First-principles data

The (010) facet of C3La2MoW (space group Cm) (6.8 Å thin film) was studied in DFT (r2SCAN), where its computed energy band gap equals 0.00 eV.

Within DD-r2SCANH, Mg2ZnHgSe4 (space group Cm) is found to have a computed energy band gap of 2.36 eV.

The (001) facet of Co2Ir (space group C2/m) (11.6 Å thin film) was studied in SevenNet-l3i5 (machine-learned potential), where its surface energy σ equals 2.38 J/m^2.

Within WC, GeS6SiSr2 (space group Fm-3m) is found to have an average volume per atom of 20.7 Å^3/atom.

Within HSEsol, the (010) facet of BaF4Mn (space group Cmc21) (15.1 Å thin film) (remark: not the ground state) is found to have a computed energy band gap of 4.25 eV.

Within PET-OMat-S (machine-learned potential), La5RuSn2 (space group Pbam) is found to have an average volume per atom of 32.2 Å^3/atom.

Within DFT-PBEsol, Ge2N4Sn (space group R3m) (remark: doubtful) is found to have a hole effective mass (harmonic mean over directions) of 1.148 m₀.

Within TM, a neutral Au-on-Y antisite in Y3AuAl3Si2 (space group P31m) (54-atom cell) is found to have a density of states within about 0.4 eV of the Fermi energy of 0.446 states/eV per atom.